formula	symmetry	theory	remark	result	measured
LuTaTc2	P4/mmm, tetragonal	r2SCAN meta-GGA	-	density 13.22 g/cm³; cohesive energy 6.44 eV/atom; states at Fermi level 0.78 per eV per atom	-
LaGd2O3Cl3	Pmmn	DFT (PBE)	-	largest atomic moment 6.79 μB; magnetisation 0.00 T; lead of parallel spins over the best other order -4 meV per magnetic atom	-
vacancy-ordered double perovskite cesium hexabromopalladate(IV)	Fm-3m, cubic	rev-vdW-DF2	-	formation energy -1.07 eV/atom	-
Li2CaSiSe4	I-42m, tetragonal	r²SCAN+rVV10	-	density 3.73 g/cm³; energy above competing phases 7 meV/atom; cohesive energy 3.96 eV/atom	-
Mg2CoRh5B2	P4/mbm, tetragonal	r2SCAN meta-GGA	-	volume 12.6 Å³/atom	-
Heusler Ru2TaGa	Fm-3m	DFT (PBE)	-	formation energy -0.56 eV/atom	-
lithium metaphosphate	I-42d, tetragonal	a fit to the RPA's screening (on r²SCAN's bands)	-	inverse range of the screening 1.40 Å⁻¹	-
Na2MnSnTe4	C2, monoclinic	r²SCAN+rVV10	-	net magnetic moment 0.00 μB/atom	-
CuB9N9I	P3, trigonal	r²SCAN+rVV10	-	net magnetic moment 0.00 μB/atom	-
UZr2TaN4	P3m1, trigonal	r2SCAN meta-GGA	the magnetic order is undecided	largest atomic moment 1.79 μB; magnetisation 0.00 T; size of the spin polarisation at Fermi level 0.0 %; lead of parallel spins over the best other order -1 meV per magnetic atom	-
PuPt3	Pm-3m, cubic	DFT (PBE)	-	calculated band gap 0.00 eV	band gap 0 eV (AuCu3 type, metallic, no gap)
cubic perovskite cesium calcium fluoride	-	HSE06 hybrid DFT	-	calculated least direct gap 9.12 eV; density 4.06 g/cm³; energy above competing phases -21 meV/atom	-
Tl3CrF6	Fm-3m, cubic	r²SCAN+U	-	net magnetic moment 0.00 μB/atom	-
half-Heusler YbNiSb	-	r2SCAN meta-GGA	-	size of the spin polarisation at Fermi level 0.0 %	-
LiMoF4	P2/c, monoclinic	HSE06 hybrid DFT	-	formation energy -2.69 eV/atom	-
nitryl chloride	Cmc2_1, orthorhombic	r²SCAN+D4	-	formation energy -0.17 eV/atom	-
ScRh2Al	R-3m	r2SCAN meta-GGA	-	net magnetic moment 0.00 μB/atom	-
As2SeS2	Cmc2_1, orthorhombic	r²SCAN+rVV10	without LO-TO splitting	highest zone-center phonon frequency 380 cm-1	-
SmZnGe	P6_3/mmc, hexagonal	DFT (PBE)	-	volume 21.4 Å³/atom	-
beryllium sulfate	P3_121, trigonal	DFT (PBE)	-	net magnetic moment 0.00 μB/atom	-
Gd4Mg5Ag7	P-43m, cubic	DFT (PBE)	-	net magnetic moment 1.86 μB/atom	-
Mn3CrO6	Ibca, orthorhombic	r²SCAN+U	-	volume 10.4 Å³/atom	-
MnNi4In	P6_3mc, hexagonal	r2SCAN meta-GGA	-	net magnetic moment 0.98 μB/atom	-
ThPtIn	Pnma, orthorhombic	r2SCAN meta-GGA	-	net magnetic moment 0.00 μB/atom	-